DFT results

- Si(100)-2×1 surface saturated with H–Si–Si–NH2 dimers, all oriented the same way within a row, Cl atom (in ClH2Si; bonded to Si; accepting an H bond from N) of the adsorbed product of the step N-H* + SiH2Cl2 → N-SiH2Cl* + HCl, coverage = 0.85/nm2: r2SCAN+rVV10 (remark: the product may have lower forms) bond length Cl-Si 2.08 Å, hydrogen-bond length from H to its acceptor (accepted from N) 2.52 Å, height above the adsorbate-free surface's top heavy atom 2.3 Å